DFT results

rev-vdW-DF2 predicts that the reaction Ru(CH3CH(CH2)CH3)Cl(CO)3* → RuCl(CO)3* + CH3CH(CH2)CH3* on Al-terminated RuAl(100) (remark: this method missed its lab check) has an activation barrier from the adsorbed reactant of 0.51 eV.

ωB97M-V/C-PCM//B3LYP-D4 gives rupture of the Si–O linkage of Si(OSiH₃)₂(OH)-OSiH₃ (a molecular model of SiO₂) on attack by HF together with HCl in water (associative reaction path, 1 M etchant as a preformed complex, 3 added explicit waters) (remark: this method missed its lab check) a Gibbs energy of the reactant complex relative to the separated reactants (25 °C) of 24.7 kJ/mol, a Gibbs energy of the first transition state relative to the separated reactants (Si-F forms and 3 H transfers, 25 °C) of 68.8 kJ/mol, a Gibbs energy of the first intermediate relative to the separated reactants (adduct, 25 °C) of 37.3 kJ/mol, a Gibbs energy of the second intermediate relative to the separated reactants (adduct, 25 °C) of 38.6 kJ/mol, a Gibbs energy of the third intermediate relative to the separated reactants (adduct, 25 °C) of 40.4 kJ/mol and a Gibbs energy of the fourth transition state relative to the separated reactants (Si-O breaks, 25 °C) of 40.1 kJ/mol.

r²SCAN on HSE06 geometries gives nitrogen-site antimony (Sb_{N}) in wurtzite GaN (charge +1, spin 1/2, about C1 symmetry, nucleus: Ga with 4 N at 1.92 to 1.95 Å, 4.98 Å from the atom with the most spin) a quadrupole coupling eQVzz/h of ⁶⁹Ga of -8.39 MHz and a net spin on the atom (in its Voronoi cell) of 0.006 electrons.

LC-ωPBE-D3(BJ)/SMD//B3LYP-D4 gives the aqueous cleavage of the Ge-H bond of GeH(GeH3)2-H (a cluster model of germanium) by water (helped by F⁻) (3 further explicit waters, etchant at 1 mol/L, direct path with no adduct) (remark: this method missed its lab check) a Gibbs energy of the reactant complex relative to the separated reactants (25 °C) of 25.0 kJ/mol, a Gibbs energy of the transition state relative to the separated reactants (Ge-O forms, Ge-H breaks and H transfer, 25 °C) of 162.5 kJ/mol and a Gibbs energy of the product complex relative to the separated reactants (25 °C) of 33.5 kJ/mol.

DD-r²SCAN predicts that an interstitial rhodium atom (Rhᵢ) in Si-I (N↑ − N↓ equivalent to 2 μB at q = +1 and 1 μB at q = 0) (remark: from an extrapolated curve; such barriers missed their lab check, and real ones can be far lower) has a classical capture barrier from the configuration-coordinate curves (hole capture at charge 0) of 0.04 eV.

DFT (r2SCAN) predicts that an O atom (bonded to 3 Ga at 1.86 to 1.94 Å) (the 2nd highest in coupling of 3 such) in glassy Ga₂O₃ (non-defective cell, melt-quench realization 2) (remark: such values missed their lab check; a learned potential made the glass) has a quadrupole coupling C_Q of ¹⁷O of 5.75 MHz and a field-gradient asymmetry η of 0.77.

ωB97M-V//r²SCAN+rVV10 predicts that Si(OEt)4 adsorbed on dried amorphous SiO2, with strained, exposed Si and 1.4 free OH per nm² (molecularly adsorbed at 0.69 per nm²) (remark: the same calculation in r2SCAN+rVV10 missed its lab check; one small patch, and a learned potential made the glass; the surface is metastable, as it has a lower form; at best metastable, as a reacted form is lower in r2SCAN+rVV10) has an adsorption energy (negative if bound) of -2.01 eV.

ωB97M-V//ωB97X-D3(BJ) gives the dissociative attachment of a free electron to HSO₂ (gas phase, products S(O)H⁻ and O) (remark: not checked against measurements) a thermochemical threshold energy at 0 K of 2.51 eV.